First-principles data

optB88-vdW//rev-vdW-DF2 run on loss of one I atom from adsorbed AlBrI₂ to the surface, forming AlBrI* and I*, on Al-terminated Al₃Ti(110) (remark: the same calculation in rev-vdW-DF2 missed its lab check) finished: activation barrier relative to the adsorbed reactant = 0.03 eV, transition-state energy relative to the gas-phase reactant = -2.29 eV
ωB97X-D3(BJ) run on gaseous F3NO, name: trifluoramine oxide finished: E_ZPE = 0.437 eV, lowest harmonic vibrational wavenumber = 420 cm^-1, harmonic wavenumber of the highest-frequency mode = 1769 cm^-1